Calculated properties

Na2SrPbBr6 (R3, no. 146), on the lattice of Na2SrPbCl6 by DSH -> theoretical Eg 5.65 eV
MgCdZnTe3 (P1, no. 1) by GW (G0W0@PBE) -> theoretical Eg 2.41 eV
LaY2Ga (Pmm2) by HISS+SOC -> theoretical Eg 0.00 eV
In3Al3P5As (Cm, no. 8), on the lattice of In3Al3P5Sb by HSE06 hybrid DFT -> theoretical Eg 2.09 eV